Simulation summary

We ran r²SCAN on tetragonal NiSnZn in P4/nmm and found that its density of states at the Fermi energy including spin-orbit interaction is 0.50 per eV per atom.
When cubic Cr₄GeTe₈ in F-43m is calculated with r²SCAN+rVV10, the density of states at the Fermi energy including spin-orbit interaction is 0.20 per eV per atom.
When HfRuRh2B in P4/mmm is calculated with r²SCAN, the density of states at the Fermi energy including spin-orbit interaction is 0.62 per eV per atom and the cohesive energy with SOC is 6.47 eV per atom.
When orthorhombic In₅La₆Sn in Cmmm is calculated with r²SCAN, the density of states at the Fermi energy including spin-orbit interaction is 0.40 per eV per atom.
We ran r²SCAN on monoclinic As₄Ca₂HfY in P2/m and found that its density of states at the Fermi energy including spin-orbit interaction is 0.32 per eV per atom.
We ran r²SCAN on monoclinic AuCa₈Sn₂ in C2/m and found that its density of states at the Fermi energy including spin-orbit interaction is 0.39 per eV per atom.
When orthorhombic SiWZr in Pnma is calculated with r²SCAN, the density of states at the Fermi energy including spin-orbit interaction is 0.35 per eV per atom and the cohesive energy with SOC is 6.62 eV per atom.
We ran r²SCAN on orthorhombic FeSn₃V₁₂ in Pmmm and found that its density of states at the Fermi energy including spin-orbit interaction is 1.03 per eV per atom.